Simulation summary

Compound  Case  Functional  Remark  Reaction barrier [eV]  Activation barrier for the reverse reaction, starting from the adsorbed products [eV]
hydroxylated m-HfO₂(1̄11) (2.3 terminal OH nm⁻², 2.3 bridging OH nm⁻²)  reaction O-H* + O-SiH2(NEt2)* → (O)2SiH2* + HNEt2 (later ligand exchange; following O-H* + SiH2(NEt2)2 → O-SiH2(NEt2)* + HNEt2; the grafted Si is bonded to one O of the surface), 1.31 nm² cell  rev-vdW-DF2//r2SCAN+rVV10  r2SCAN+rVV10 missed its lab check on barriers; other bonds change too  0.68  0.23